Compound	Symmetry	Case	Method	Remark	Theoretical lowest direct bandgap [eV]
C2H2N2S2	Pbca, no. 61	external pressure of 3 GPa	evGW0@r2SCAN	doubtful: the cells may differ in a second way, such as a distortion that only some of them made, so their differences needn't come from the stated change	4.937